first transition state in the aqueous cleavage of the Si-O bond of Si(OH)3-OGa(OH)2(H2O) (a cluster model of a silicate of Ga) by acid hydrolysis with H3O⁺, 3 further explicit waters, etchant at 1 mol/L, associative path; at this point: Si-O forms
functional: ωB97M-V/SMD//B3LYP-D4
WBI(Si–O_leaving): 0.55
IAO atomic charge at the Si centre: 1.91 e
charge of the departing O atom in the intrinsic atomic orbital basis: -0.84 e
WBI(Si–O, forming): 0.21

intermediate in the aqueous cleavage of the Si-O bond of Si(CH3)3-OSi(OH)3 (a cluster model of a silylated oxide or low-k film) by HF, 3 further explicit waters, etchant at 1 mol/L, associative path; at this point: adduct
functional: ωB97M-V/SMD//B3LYP-D4
WBI(Si–O_leaving): 0.47
IAO atomic charge at the Si centre: 1.55 e
charge of the departing O atom in the intrinsic atomic orbital basis: -1.04 e
Wiberg bond index of the newly formed Si–F bond: 0.31

first transition state in the aqueous cleavage of the Si-O bond of Si(OH)2F-OSiH3 (a cluster model of SiO2) by water (helped by F⁻), 3 further explicit waters, etchant at 1 mol/L, associative path; at this point: Si-O forms
functional: ωB97M-V/SMD//B3LYP-D4
WBI(Si–O_leaving): 0.68
IAO atomic charge at the Si centre: 1.94 e
charge of the departing O atom in the intrinsic atomic orbital basis: -1.03 e
WBI(Si–O, forming): 0.23

second saddle point on the path by which water, aided by HF, cleaves the Si–O bond of the SiO2 model compound Si(OH)2F-OSiH3 in aqueous solution, 3 further explicit waters, etchant at 1 mol/L, associative path; at this point: H transfer
functional: ωB97M-V/SMD//B3LYP-D4
WBI(Si–O_leaving): 0.43
IAO atomic charge at the Si centre: 1.92 e
charge of the departing O atom in the intrinsic atomic orbital basis: -0.89 e

the second transition state in the aqueous cleavage of the Si-O bond of Si(OSiH3)3-OSiH3 (a cluster model of SiO2) by F⁻, 3 further explicit waters, etchant at 1 mol/L, associative path; at this point: Si-O breaks
functional: ωB97M-V/SMD//B3LYP-D4
WBI(Si–O_leaving): 0.17
IAO atomic charge at the Si centre: 1.95 e
charge of the departing O atom in the intrinsic atomic orbital basis: -1.03 e

the first transition state in the aqueous cleavage of the Si-O bond of Si(OH)2-O in the ring Si(OH)2O(SiH2O)2 (a cluster model of strained SiO2) by OH⁻, 3 further explicit waters, etchant at 1 mol/L, associative path; at this point: Si-O forms and 2 H transfers
functional: ωB97M-V/SMD//B3LYP-D4
WBI(Si–O_leaving): 0.66
IAO atomic charge at the Si centre: 1.87 e
charge of the departing O atom in the intrinsic atomic orbital basis: -1.02 e
WBI(Si–O, forming): 0.30

second intermediate in the aqueous cleavage of the Si-O bond of Si(OH)2F-OSiH3 (a cluster model of SiO2) by H2O2 (keeping its O-O bond), 3 further explicit waters, etchant at 1 mol/L, associative path; at this point: adduct
functional: ωB97M-V/SMD//B3LYP-D4
WBI(Si–O_leaving): 0.39
IAO atomic charge at the Si centre: 1.92 e
charge of the departing O atom in the intrinsic atomic orbital basis: -0.85 e

third transition state in the aqueous cleavage of the Si-O bond of Si(OH)3-OSiH3 (a cluster model of SiO2) by water (helped by HF), 3 further explicit waters, etchant at 1 mol/L, associative path; at this point: H transfer
functional: ωB97M-V/SMD//B3LYP-D4
WBI(Si–O_leaving): 0.43
IAO atomic charge at the Si centre: 1.87 e
charge of the departing O atom in the intrinsic atomic orbital basis: -0.92 e

first transition state in the aqueous cleavage of the Si-O bond of Si(OH)3-OTi(OH)3 (a cluster model of a silicate of Ti) by H3PO4, 3 further explicit waters, etchant at 1 mol/L, associative path; at this point: Si-O forms
functional: ωB97M-V/SMD//B3LYP-D4
WBI(Si–O_leaving): 0.70
IAO atomic charge at the Si centre: 1.89 e
charge of the departing O atom in the intrinsic atomic orbital basis: -0.86 e
WBI(Si–O, forming): 0.25

fifth transition state in the aqueous cleavage of the Si-O bond of Si(NHSiH3)2(OH)-OSiH3 (a cluster model of silicon oxynitride) by H3PO4, 3 further explicit waters, etchant at 1 mol/L, associative path; at this point: Si-O breaks and H transfer
functional: ωB97M-V/SMD//B3LYP-D4
WBI(Si–O_leaving): 0.10
IAO atomic charge at the Si centre: 1.82 e
charge of the departing O atom in the intrinsic atomic orbital basis: -0.90 e

fourth transition state in the aqueous cleavage of the Si-O bond of SiF3-OSi(CH3)3 (a cluster model of a silylated oxide or low-k film) by water, 3 further explicit waters, in pure water, associative path; at this point: Si-O breaks
functional: ωB97M-V/SMD//B3LYP-D4
WBI(Si–O_leaving): 0.24
IAO atomic charge at the Si centre: 2.05 e
charge of the departing O atom in the intrinsic atomic orbital basis: -0.83 e

first intermediate in the aqueous cleavage of the Si-O bond of Si(OH)F2-OSi(OH)3 (a cluster model of SiO2) by water, 3 further explicit waters, in pure water, associative path; at this point: adduct
functional: ωB97M-V/SMD//B3LYP-D4
WBI(Si–O_leaving): 0.70
IAO atomic charge at the Si centre: 1.99 e
charge of the departing O atom in the intrinsic atomic orbital basis: -1.03 e

third transition state in the aqueous cleavage of the Si-O bond of SiH2(OH)-OSiH3 (a cluster model of hydrogen silsesquioxane) by HF, 3 further explicit waters, etchant at 1 mol/L, associative path; at this point: Si-O breaks
functional: ωB97M-V/SMD//B3LYP-D4
WBI(Si–O_leaving): 0.12
IAO atomic charge at the Si centre: 1.44 e
charge of the departing O atom in the intrinsic atomic orbital basis: -0.90 e

aqueous Si(CH=CH2)(OH)2-OSiH3, before any attack on the bond shown by the dash
functional: ωB97M-V/SMD//B3LYP-D4
WBI(Si–O_leaving): 0.72
IAO atomic charge at the Si centre: 1.85 e
charge of the departing O atom in the intrinsic atomic orbital basis: -1.02 e
energy of the highest occupied molecular orbital: -10.318 eV
LUMO energy (may be a diffuse state): 0.797 eV

second transition state in the aqueous cleavage of the Si-O bond of Si(OH)-O at a corner of the cube Si8O12, whose other corners bear H (a cluster model of SiO2) by OH⁻, 3 further explicit waters, etchant at 1 mol/L, associative path; at this point: Si-O breaks
functional: ωB97M-V/SMD//B3LYP-D4
WBI(Si–O_leaving): 0.22
IAO atomic charge at the Si centre: 1.90 e
charge of the departing O atom in the intrinsic atomic orbital basis: -1.04 e

second transition state in the aqueous cleavage of the Si-O bond of Si(OSiH3)F2-OSiH3 (a cluster model of SiO2) by water (helped by acetic acid), 3 further explicit waters, etchant at 1 mol/L, associative path; at this point: 2 H transfers
functional: ωB97M-V/SMD//B3LYP-D4
WBI(Si–O_leaving): 0.64
IAO atomic charge at the Si centre: 1.96 e
charge of the departing O atom in the intrinsic atomic orbital basis: -1.00 e